DFT results

| Crystal | System | Method | Remark | +2/0 CTL relative to the In0.5Ga0.5As VBM [eV] |
|---|---|---|---|---|
| missing O atom near the interface of Al2O3 on In0.5Ga0.5As(001) terminated by cations | 0.8 Å into the amorphous Al2O3 from interface 2, the lower cation-terminated (001) face of In0.5Ga0.5As against Al2O3, at a site bonded to 1 Al + 1 Ga + 1 In | DFT (r2SCAN) | one site in one model; one charge is only metastable; includes a wider rearrangement of the stack; a lower structure may be missing; the same calculation in HSE06 missed its lab check | -0.20 |